NiTa2P3F3 (space group Cm); r2SCAN (remark: doubtful: it includes the strain energy of another functional's geometry); formation energy: -1.25 eV per atom
N4 Ti3 Zr1 (space group #65), +1.6% equibiaxial strain in (001); PBE; density of states within about 0.2 eV of the Fermi level: 0.444 states/eV per atom; energy relative to the unstrained cell: 8.501 meV/atom; mean in-plane stress, positive in tension: 8.162 GPa